We ran r2SCAN+U on Cr3I6La4O6 (Pm) and found that its mass per unit volume is 5.45 g/cm3.

We ran r²SCAN on Fe7Ni (Im-3m) and found that its largest local moment is 2.88 μB, its magnetic polarization J is 2.46 T, its absolute spin polarisation at the Fermi level is 15 % and its energy of the lowest non-ferromagnetic order relative to the ferromagnetic state is 170 meV per magnetic atom.

We ran r2SCAN+U on AuCoCs2F6 (I4/mmm) and found that its net spin moment is 0.20 μB per atom.

We ran r²SCAN on AuNTeTlU (P4/nmm) and found that its formation enthalpy is -0.93 eV per atom.

We ran GGA-PBE on Ca2S5Y2 (C2/m) and found that its volume is 25.6 Å3/atom.

When AlBr10K3Zr (R3m) is calculated with diffusion Monte Carlo on cohesion (with LDA's fixed nodes), the atomisation energy per atom calculated with diffusion QMC is 3.47 eV per atom.

When Li2Mn3Te4 (I-42m) is calculated with r2SCAN+rVV10, the formation enthalpy is -0.75 eV per atom.

When CuFeLaO5Sr (Pmmm) is calculated with r2SCAN+U, the largest local moment is 3.71 μB, the magnetic polarization J is 0.00 T and the energy of the lowest non-ferromagnetic order relative to the ferromagnetic state is -54 meV per magnetic atom.

When U2Ru3Si (R-3m) is calculated with GGA-PBE, the formation enthalpy is -0.52 eV per atom.

When O14P4SrV2 (P-1) is calculated with r2SCAN+U, the formation enthalpy is -2.71 eV per atom.

When NbTe2Br6 (P-1) is calculated with r2SCAN+rVV10, the mass per unit volume is 4.69 g/cm3, the energy above the convex hull of competing phases is 17 meV atom⁻¹ and the cohesive energy of the solid is 3.01 eV per atom.

We ran GGA-PBE on La2Mn2I (P4/mbm) and found that its formation enthalpy is 0.06 eV per atom.

We ran GGA-PBE on B2BeNi3 (C2/m) and found that its calculated band gap is 0.00 eV.

When CoMn2NiO6 (R3) (start: r²SCAN) is calculated with spin-polarised G0W0@r2SCAN, the lowest empty d level relative to the conduction band minimum (G0W0 on top of r²SCAN) is 0.00 eV.

When Cl5Cs3Ni (I4/mcm) (compare: mixture) is calculated with GGA-PBE, the V_atom (PBE) is 36.62 Å3/atom and the GGA-PBE formation energy E_form is -1.560 eV per atom.

Measurements on BaClF (P4/nmm) find a density of 4.51 g/cm³ (tetragonal, 291 K). When matlockite-type BaClF (P4/nmm) is calculated with r²SCAN, the mass per unit volume is 4.53 g/cm3, the energy above the convex hull of competing phases is -54 meV atom⁻¹ and the cohesive energy of the solid is 5.04 eV per atom.